Simulation summary

[r2SCAN meta-GGA] cubic AlP, boron incorporated on the phosphorus sublattice (B_P), charge -2: displacement of B from the lattice site = 0.00 Å
[r2SCAN meta-GGA] zinc-blende GeSi in F-43m, B on Ge's site, ordered model, charge -1: displacement of B from the lattice site = 0.01 Å